DFT results

[HSE06 (partly with r2SCAN force constants) + T-matrix and Boltzmann transport] zinc-blende GeSi in F-43m, #216, gold at the silicon position, ordered model, charge +1, no free-carrier scattering, 1e20 defects/cm³, 300 K, relaxation-time approximation (remark: the same calculation in r2SCAN missed its lab check on dopants that give free carriers; rough, as its electronic state depends on the k-points; the real, disordered material conducts heat much less well; rough, as an atom is too loosely held to be harmonic; the force constants are rough): phonon frequency at 50% cumulative lattice thermal conductivity = 3.3 THz, phonon mean free path at 50% cumulative thermal conductivity = 26 nm
[r2SCAN+rVV10] Sn_2/(2×1)-O/W(110) (θ_O = 0.5 ML, O at 3-fold hollow sites), lowest flat-lying form: minimum Sn–Sn distance within the cluster = 2.97 angstrom, shortest adsorbate–W(surface) distance = 2.83 angstrom, cluster charge by Bader (QTAIM) partitioning = 0.53 e, ms of the cluster (Hirshfeld, net) = 0.0 Bohr magnetons, cluster–support adhesion energy, E_adh (gas-phase cluster fixed in the adsorbed geometry as reference, positive for binding) = 4.79 eV
[DFT (PBEsol)] adsorbed Ag monomer on compressively strained Ti(0001) (3%, biaxial) (remark: the same calculation in r2SCAN+rVV10 missed its lab check on metal adatoms; a lower site may have been missed; the program warned about an electronic state; the clean slab's structure differs between functionals): E_ads (vs. isolated atom, negative = bound) = -3.386 eV
[DD-PBE0 on HSE06 geometries] hafnium dioxide in Pca21, #29, pair made of an interstitial hydrogen atom and fluorine at the oxygen position, charge -1, spin 1/2, on the O site with 3 Hf at a mean 2.10 Å, about C1 symmetry, nucleus: Hf with 1 H at 1.98 Å, 6 O at 2.07 to 2.58 Å and 1 F at 2.54 Å, with the most spin (remark: hardly checked against measurements for such a metal; this charge is never the stable one; the electron may be partly the host's own; the orbital term is left out, and may be large; the isotropic part lacks core polarization): ¹⁷⁷Hf isotropic hyperfine parameter a_iso = 42.3 MHz, ¹⁷⁷Hf anisotropic hyperfine parameter b (A∥ = a + 2b) = 6.32 MHz